{"formula": "CsTiP2O7", "sg": "P21/c, No. 14", "xc": "HSE06", "magnitude of the largest Ti magnetic moment within atomic spheres [μB]": 0.72}